Calculated properties

r²SCAN run on gadolinium rhenium silicide GdRe4Si2 in Pnnm finished: electrons per atom (filled shells, Si 3p) = 2.9, band centre from the Fermi level (filled shells, Si 3p) = -4.17 eV
r²SCAN run on copper manganese gallium selenide CuMnGaSe3 in Cm finished: electrons per atom (filled shells, Ga 4p) = 1.7, electrons per atom (filled shells, Se 4p) = 4.8, band centre from the valence band top (filled shells, Se 4p) = -3.67 eV
r2SCAN+rVV10 run on AuNb2Te4 in C2/m finished: electrons per atom (filled shells, Te 5p) = 4.2, band centre from the Fermi level (filled shells, Te 5p) = -3.41 eV
r2SCAN+U run on nickel manganese americium oxide NiMn3Am4O12 in P-1 finished: electrons per atom (filled shells, Am 5f) = 6.2, band centre from the Fermi level (filled shells, Am 5f) = -0.94 eV, electrons per atom (filled shells, O 2p) = 4.9, band centre from the Fermi level (filled shells, O 2p) = -4.32 eV
r²SCAN run on cesium lithium silver fluoride Cs2LiAgF6 in P-3m1 finished: electrons per atom (filled shells, Cs 5p) = 5.9, band centre from the valence band top (filled shells, Cs 5p) = -5.30 eV, electrons per atom (filled shells, Ag 4d) = 8.9, band centre from the valence band top (filled shells, Ag 4d) = -3.63 eV, electrons per atom (filled shells, F 2p) = 5.7, band centre from the valence band top (filled shells, F 2p) = -2.15 eV
r²SCAN run on SrGeN2 in P21/c finished: electrons per atom (filled shells, Ge 4s) = 0.9, band centre from the valence band top (filled shells, Ge 4s) = -9.74 eV, electrons per atom (filled shells, Ge 4p) = 1.2, band centre from the valence band top (filled shells, Ge 4p) = -3.50 eV, electrons per atom (filled shells, N 2p) = 4.5, band centre from the valence band top (filled shells, N 2p) = -1.85 eV
r2SCAN+rVV10 run on Cs2Rh2NpS6 in C2/m finished: electrons per atom (filled shells, Cs 5p) = 5.9, band centre from the valence band top (filled shells, Cs 5p) = -9.33 eV, electrons per atom (filled shells, Rh 4d) = 7.8, band centre from the valence band top (filled shells, Rh 4d) = -2.75 eV, electrons per atom (filled shells, Np 6d) = 2.4, electrons per atom (filled shells, Np 5f) = 4.0
r²SCAN run on BaY2Si2O7F2 in P-1 finished: electrons per atom (filled shells, Ba 5p) = 5.9, band centre from the valence band top (filled shells, Ba 5p) = -10.07 eV, electrons per atom (filled shells, Y 4d) = 1.1, band centre from the valence band top (filled shells, Y 4d) = -3.07 eV, electrons per atom (filled shells, Si 3p) = 0.9, band centre from the valence band top (filled shells, Si 3p) = -3.94 eV
r²SCAN run on La5Si2Te in I4/mcm finished: electrons per atom (filled shells, Te 5s) = 1.6, band centre from the Fermi level (filled shells, Te 5s) = -12.23 eV, electrons per atom (filled shells, Te 5p) = 4.3, band centre from the Fermi level (filled shells, Te 5p) = -4.11 eV
r2SCAN+rVV10 run on Cs8As2Se in Immm finished: electrons per atom (filled shells, Se 4p) = 5.4, band centre from the valence band top (filled shells, Se 4p) = -2.04 eV
r2SCAN+rVV10 run on C14H9Cl2NO in P21 finished: electrons per atom (filled shells, N 2p) = 3.4, band centre from the valence band top (filled shells, N 2p) = -5.94 eV, electrons per atom (filled shells, Cl 3p) = 5.0, band centre from the valence band top (filled shells, Cl 3p) = -3.28 eV
r²SCAN run on Ni9Ga2Al in P4/mmm finished: electrons per atom (filled shells, Ni 3d) = 8.8, band centre from the Fermi level (filled shells, Ni 3d) = -2.01 eV, electrons per atom (filled shells, Ga 4s) = 1.3, band centre from the Fermi level (filled shells, Ga 4s) = -7.42 eV, electrons per atom (filled shells, Ga 4p) = 2.5, band centre from the Fermi level (filled shells, Ga 4p) = -4.38 eV
r²SCAN run on intermetallic MgPd4Zn2Sn in P4/mmm finished: electrons per atom (filled shells, Pd 4d) = 9.5, band centre from the Fermi level (filled shells, Pd 4d) = -3.41 eV, electrons per atom (filled shells, Zn 3d) = 10, band centre from the Fermi level (filled shells, Zn 3d) = -7.57 eV, electrons per atom (filled shells, Sn 5s) = 1.4, band centre from the Fermi level (filled shells, Sn 5s) = -8.53 eV
r²SCAN run on neodymium palladium antimonide NdPdSb2 in P4/nmm finished: electrons per atom (filled shells, Nd 5d) = 2.2, band centre from the Fermi level (filled shells, Nd 5d) = -2.47 eV, electrons per atom (filled shells, Pd 4d) = 9.4, band centre from the Fermi level (filled shells, Pd 4d) = -3.23 eV, electrons per atom (filled shells, Sb 5s) = 1.6, band centre from the Fermi level (filled shells, Sb 5s) = -9.50 eV
r²SCAN run on Ba8PtAs2 in C2/m finished: electrons per atom (filled shells, Ba 5p) = 6.0, band centre from the Fermi level (filled shells, Ba 5p) = -14.55 eV, electrons per atom (filled shells, Pt 5d) = 9.5, band centre from the Fermi level (filled shells, Pt 5d) = -3.08 eV, electrons per atom (filled shells, As 4s) = 1.9, band centre from the Fermi level (filled shells, As 4s) = -10.01 eV
r²SCAN run on Y3Ag2Al3 in Cmcm finished: electrons per atom (filled shells, Y 4d) = 2.0, band centre from the Fermi level (filled shells, Y 4d) = -1.77 eV, electrons per atom (filled shells, Ag 4d) = 9.7, band centre from the Fermi level (filled shells, Ag 4d) = -5.41 eV, electrons per atom (filled shells, Al 3p) = 2.6, band centre from the Fermi level (filled shells, Al 3p) = -1.97 eV
r²SCAN run on Sn4GeS5 in I4 finished: electrons per atom (filled shells, Sn 5s) = 1.9, band centre from the valence band top (filled shells, Sn 5s) = -6.01 eV, electrons per atom (filled shells, Sn 5p) = 1.7, electrons per atom (filled shells, Ge 4s) = 1.9, band centre from the valence band top (filled shells, Ge 4s) = -7.11 eV, electrons per atom (filled shells, Ge 4p) = 1.8
r2SCAN+rVV10 run on lead sulfide PbS in P63/mmc finished: electrons per atom (filled shells, Pb 6s) = 1.9, band centre from the valence band top (filled shells, Pb 6s) = -8.00 eV, electrons per atom (filled shells, Pb 6p) = 1.5, electrons per atom (filled shells, S 3p) = 4.7, band centre from the valence band top (filled shells, S 3p) = -3.18 eV
r2SCAN+rVV10 run on Pb4I7Br in P3m1 finished: electrons per atom (filled shells, Pb 6s) = 2.0, band centre from the valence band top (filled shells, Pb 6s) = -6.89 eV, electrons per atom (filled shells, Pb 6p) = 1.6, electrons per atom (filled shells, I 5p) = 5.3, band centre from the valence band top (filled shells, I 5p) = -1.53 eV, electrons per atom (filled shells, Br 4p) = 5.4
r2SCAN+U run on V3(PO4)2 in P21/c finished: electrons per atom (filled shells, V 3d) = 3.5, band centre from the valence band top (filled shells, V 3d) = -0.94 eV, electrons per atom (filled shells, P 3p) = 1.0, band centre from the valence band top (filled shells, P 3p) = -8.23 eV, electrons per atom (filled shells, O 2p) = 5.0, band centre from the valence band top (filled shells, O 2p) = -5.99 eV
r²SCAN run on LaAu2Ga2Sn in P-3m1 finished: electrons per atom (filled shells, Ga 4s) = 1.3, band centre from the Fermi level (filled shells, Ga 4s) = -6.33 eV, electrons per atom (filled shells, Ga 4p) = 2.1, band centre from the Fermi level (filled shells, Ga 4p) = -3.31 eV, electrons per atom (filled shells, Sn 5s) = 1.5, band centre from the Fermi level (filled shells, Sn 5s) = -7.13 eV
r²SCAN run on intermetallic BaMg6In6 in Immm finished: electrons per atom (filled shells, Ba 5p) = 6.0, band centre from the Fermi level (filled shells, Ba 5p) = -13.80 eV, electrons per atom (filled shells, In 5s) = 1.5, band centre from the Fermi level (filled shells, In 5s) = -5.21 eV, electrons per atom (filled shells, In 5p) = 2.7, band centre from the Fermi level (filled shells, In 5p) = -2.47 eV
r2SCAN+rVV10 run on C6H8FNO2 in P41 finished: electrons per atom (filled shells, C 2p) = 2.6, band centre from the valence band top (filled shells, C 2p) = -5.14 eV, electrons per atom (filled shells, H 1s) = 0.7, band centre from the valence band top (filled shells, H 1s) = -5.51 eV, electrons per atom (filled shells, O 2p) = 4.5, band centre from the valence band top (filled shells, O 2p) = -3.50 eV
r²SCAN run on intermetallic ZrCoNiGa in F-43m finished: electrons per atom (filled shells, Zr 4d) = 3.3, band centre from the Fermi level (filled shells, Zr 4d) = -2.80 eV, electrons per atom (filled shells, Co 3d) = 7.8, band centre from the Fermi level (filled shells, Co 3d) = -2.31 eV, electrons per atom (filled shells, Ni 3d) = 8.8, band centre from the Fermi level (filled shells, Ni 3d) = -2.52 eV